DFT results

an O vacancy with added 2 H near the interface of amorphous SiO2 on amorphous InGaZnO4 (model 2), 1.8 Å into the amorphous SiO2 from interface 2
functional: HSE06 hybrid DFT
remark: one site in one model; not checked against measurements
E$_b$ (positive = bound) vs. 2 isolated interstitial H atoms 5.0 Å into a-SiO$_2$, E$_F$ at the CBM of a-InGaZnO$_4$: 1.16 eV